{"compound": "monoclinic Ge2SO3", "space_group": "Cm", "method": "LDA", "remark": "doubtful: it includes the strain energy of another functional's geometry", "energy of mixing from GeS2 and GeO2 in the P63mc structure [meV/atom]": 104.1}
{"compound": "monoclinic Cu2ZnSnSe3Te", "space_group": "Cm", "method": "PET-MAD-S 1.6 (machine-learned potential)", "volume [Å³/atom]": 24.5}
{"compound": "rhombohedral CsNaLiP", "space_group": "R3m", "system": "at the lattice parameters of CsNaLiAs", "method": "GGA-PBEsol", "calculated smallest direct gap [eV]": 0.217}
{"compound": "monoclinic RbK2TlBr4", "space_group": "P2/m", "system": "+3.6% isotropic strain within the (001) plane", "method": "r²SCAN", "volume [Å³/atom]": 38.6}
{"compound": "Sr2ScTaO6", "space_group": "R-3", "method": "HSE", "remark": "without LO-TO splitting", "highest zone-center phonon frequency [cm-1]": 850}
{"compound": "orthorhombic CuRh2Al4", "space_group": "Cmmm", "method": "r²SCAN", "electron-phonon coupling constant λ": 0.633, "electrons' mean free path at 300 K [nm]": 6.640}
{"compound": "tetragonal PdNiCuSi", "space_group": "I-4m2", "method": "GGA-PBEsol", "volume [Å³/atom]": 11.9}
{"compound": "triclinic Si4Sn3Ge", "space_group": "P1", "method": "HSEsol", "highest zone-centre vibration of the computed cell [cm⁻¹]": 495.3, "energy of mixing from SiGe and SiSn in the C2/c structure [meV/atom]": 14.86}
{"compound": "monoclinic Li4Sr3SnGeN6", "space_group": "Cm", "method": "GGA-PBEsol", "mean electronic relative permittivity": 5.805, "long-wavelength refractive index (mean over directions)": 2.409}
{"compound": "trigonal Nb2PtAl3", "space_group": "P3m1", "method": "r²SCAN", "volume [Å³/atom]": 16.5}
{"compound": "HfTiAg4Al2", "space_group": "P-6m2", "system": "on the lattice of HfTiPd4Al2", "method": "GGA-PBEsol", "density of states within about 0.2 eV of the Fermi level [states/eV per atom]": 0.506}
{"compound": "TaWMo4", "space_group": "Cmmm", "system": "-3% biaxial strain in the (010) plane", "method": "EAM (force field)", "energy relative to the unstrained cell [meV/atom]": 41.11, "mean in-plane stress, positive in tension [GPa]": -13.52}